DFT (LDA) gives rhombohedral titanium tin sulfide TiSn₃S₈ (No. 166) a volume of 21 Å³/atom. DFT-PBEsol gives orthorhombic strontium titanium trioxide (No. 74) (in the SrSnO₃ lattice) a mean distance to the nearest neighbour of 2.187 Å and a mean distance from the Ti site to its 6 nearest neighbours of 2.026 Å. DFT (LDA) gives rhombohedral tungsten molybdenum nitride W₂MoN₃ (No. 155) (R32 configuration, 58% heteroatomic pairs) a volume of 10 Å³/atom. DFT-PBEsol gives Hf3VN4 (Pm-3m) (on the lattice of Hf3TiN4) a shear modulus (Hill average) of 174.0 GPa, a Young's modulus (Hill average) of 430.1 GPa, an elastic constant C11 of 621.0 GPa, an elastic constant C12 of 96.19 GPa, an elastic constant C44 of 131.4 GPa and a Poisson's ratio (Hill average) of 0.236.